With DFT-r2SCAN, we obtain for BaCuFO4P in P212121, orthorhombic a rigidity modulus of 38.4 GPa, a modulus of elasticity in tension of 100 GPa, a transverse contraction ratio of 0.30, a mass density of 5.02 g/cm^3, a hydrostatic bulk modulus of 83.8 GPa and a universal anisotropy index A^U of 0.29.

Calculations on Ir2SnU2 in P4/mbm, tetragonal with DFT-r2SCAN yield a density of electronic states at ε_F of 1.35 per eV per atom.